First-principles data

compound	space group	system	theory	volume per atom [Å3/atom]
SiGe3	R3m	+1.5% biaxial strain in the (0001) plane	r2SCAN50	22
trigonal RbK3Na2As2 (rubidium potassium sodium arsenide)	#156	[11-20] axis strained uniaxially by -1%	GGA-PBEsol	32